Simulation summary

When the reaction C8H11O2Si* + H* → C6H6 + C2H6O2Si* at a full inhibitor layer of trimethoxy(phenyl)silane (bound by SiPh(OMe)3 + H* → SiC8H11O2* + CH4O; 2.1 per nm²) on a-SiO2 slab with 4.1 surface OH per nm² (1.45 nm² supercell) is calculated with rev-vdW-DF2//r²SCAN+rVV10 (remark: r2SCAN+rVV10 missed its lab check on layers' densities and losses; one patch of a glass that a learned potential made; the slab has a lower form), the activation barrier is 1.67 eV, the reaction energy with products adsorbed is -0.86 eV, the reaction energy with products at infinite separation is -0.43 eV and the E_des of the gaseous product is 0.43 eV. We ran r²SCAN-D4//ωB97X-D3(BJ) on gaseous WHF4⁻ (triplet, anion of: tetrafluorohydridotungsten) (remark: the singlet is spin-contaminated, so the true gap is probably about twice this) and found that its electronic energy of the singlet state with respect to the triplet state is 0.38 eV. We ran LAK on r²SCAN geometries on an O vacancy (charge +1; the missing O was bonded to 4 In; nearest metals In at 2.0 Å, In at 2.3 Å, In at 2.4 Å, In at 2.8 Å and In at 4.0 Å) in amorphous In2O3 (remark: not checked against measurements; a learned potential made the glass; it may ionize in a larger cell; this form is never the stable one in HSE06) and found that its square root of the second central moment of the full EPR spectrum due to In, Ga and H hyperfine interactions is 351.0 mT, its rms EPR linewidth ΔB_rms (whole pattern, In, Ga and H hyperfine structure, top-contributing nucleus left out) is 30.8 mT and its fractional spin participation ratio in a supercell of approximately 180 atoms is 0.046. When an In atom (bonded to 4 O and 1 H; to 6 O without the defect; 1.91 Å from the defect) at an O vacancy holding one H (charge -1; as H on metal; the missing O was bonded to 1 In, 1 Ga and 1 Zn; nearest metals Ga at 1.4 Å, In at 1.7 Å, Zn at 2.2 Å, Zn at 3.3 Å and In at 3.5 Å) in amorphous InGaZnO4 is calculated with LAK on r²SCAN geometries (remark: such values missed their lab check, which had only other elements; a learned potential made the glass; metals trap two of the electrons, and in HSE06 such forms are almost never as stable as charge +1), the C_Q(¹¹⁵In) is 120 MHz. We ran transition-state theory on HSE06-D3(BJ)//r²SCAN+rVV10 on the reaction GeH4(g) → GeH3* + H* (dissociative adsorption) at the two atoms of one dimer (bare Si and bare Si) on clean Si(001)-2×1, with one Ge atom just under the site (2.36 nm² cell) (remark: r2SCAN+rVV10 missed its lab check on barriers) and found that its log10(k/s⁻¹) from the adsorbed state at 800 °C is 10.6 and its log10(k/s⁻¹) from the adsorbed state at 1000 °C is 10.9. We ran ωB97M-V/SMD//B3LYP-D4 on aqueous-phase scission of the aluminum–oxygen bond in Al(OH)F(H2O)-OAl(OH)2(H2O) (a molecular model for Al2O3) by the F⁻ ion (1 M etchant, 3 more waters treated explicitly, bond from the metal to the incoming group forms first) (remark: this method missed its lab check; includes the metal's uptake of water; the metal may hold too few waters; forms with a further bridge, which can be much lower, were left out) and found that its electronic energy ΔE of the prereaction complex referenced to the free reactants is -86.8 kJ mol⁻¹, its ΔE_elec of TS1 (Al–F formation, H transfer) vs. separated reactants is -71.5 kJ mol⁻¹, its electronic energy of the intermediate (bond intact, new non-water ligand on the metal) relative to separated reactants is -127.8 kJ mol⁻¹, its electronic energy change from the isolated reactants to transition state 2 (Al-O bond dissociation) is -92.7 kJ mol⁻¹ and its Eel(product complex) − Eel(separated reactants) is -112.9 kJ mol⁻¹. When S on As's site at the As core of the 90° Shockley partial in GaAs (F-43m) (Burgers vector 1/6⟨112⟩, line along ⟨110⟩, glide plane (111), core structure: glide set, with the double-period reconstruction, one defect per 16.0 Å of line) is calculated with HSE06 on r²SCAN geometries (remark: not checked against measurements), the most stable charge state at the dislocation core with the Fermi level at mid-gap is -1 e and the most stable charge state in the bulk with the Fermi level at mid-gap is 1 e. When InP (space group F-43m) doped with Sn to 1.2×10²¹ cm⁻³ (6.25% substitution of In) (ordered doping with neutral centers, lattice parameters constrained to undoped r2SCAN+rVV10 values, excluding spin-orbit coupling) is calculated with TASK on r²SCAN geometries (remark: not checked against measurements; its carriers are neither clearly free nor bound), the valence-band shift ΔEv relative to the undoped crystal, aligned at the host cores is -0.047 eV, the spectral weight retained by the valence band edge is 99 %, the Sn contribution to the valence band maximum is 1.0 % and the exchange splitting of the valence band maximum (minority minus majority spin) is 0.033 eV. When V_O in a TiN(001)/m-HfO2(010)/TiN(001) stack (d = 2.0 Å from the electrode's outermost plane, interface 1, 3 Hf + 1 Ti coordination, 9.4×10¹³ cm^-2) is calculated with LAK (remark: one site in one model; only its sign was checked against measurements), the electron barrier shift (positive for an increase in effective work function) is -0.07 eV. We ran LAK on r²SCAN geometries on an O atom (bonded to 2 In and 2 Zn; 3.89 Å from the defect) at interstitial H (charge +1; as a hydroxyl; nearest metals In at 2.5 Å, In at 2.7 Å, In at 2.7 Å, Zn at 2.8 Å and Zn at 2.9 Å) in amorphous In-Zn oxide (In:Zn = 1:1) (remark: such values missed their lab check; a learned potential made the glass; includes a lasting rearrangement of the glass) and found that its C_Q (e²qQ/h) of ¹⁷O is 0.87 MHz. We ran r²SCAN+rVV10 on SiH2Cl2 on wurtzite-type ZnO(10-10) bearing 3.0 singly coordinated OH, 3.0 bridging OH and 3.0 molecular H2O per nm² (associative (non-dissociative) adsorption at 0.75 nm⁻²) (remark: at best metastable, as a reacted form is lower in r2SCAN+rVV10) and found that its E_def(surface) is 1.50 eV, its adsorbate strain energy (distortion/interaction analysis) is 2.61 eV, its adsorbate-slab interaction energy, excluding deformation energies is -5.21 eV, its nonlocal dispersion contribution to the adsorption energy is -0.37 eV, its ΔZPE of adsorption is 0.04 eV and its highest harmonic vibrational frequency of the adsorbate is 2304 1/cm. When CH3N(CH)CH3/W(110) is calculated with rev-vdW-DF2 (remark: this method missed its lab check), the formation energy relative to CH4(g), NH3(g) and H2(g) is 1.51 eV.